DFT results

Compound, Space group, Case, Theory, Surface energy γ [J/m^2]
CeAlSi₂, P3̄m1, (0001) surface plane, r2SCAN meta-GGA, 0.87